First-principles data

| formula | space group | case | functional | V/N [Å^3/atom] |
|---|---|---|---|---|
| GaAlSc6N2 | #225 | - | PBEsol | 16.5 |
| In5As4Sb | I-4m2 | +0.8% uniaxial strain along [001] | PET-OMAD-S+D3(BJ) (machine-learned potential) | 28.6 |